First-principles data

Task: estimate the the Wannier-Mott model (on r2SCAN's masses and permittivity) result for InTeBr in P21/c, #14.
Answer: exciton Bohr radius (Wannier-Mott model) 13.6 Å and Eb (Wannier-Mott) 0.092 eV

Q: What does the Wannier-Mott model (on r2SCAN's masses and permittivity) give for KSnSiH in P3m1, #156?
A: The exciton Bohr radius (Wannier-Mott model) is 54.3 Å and the Eb (Wannier-Mott) is 0.016 eV.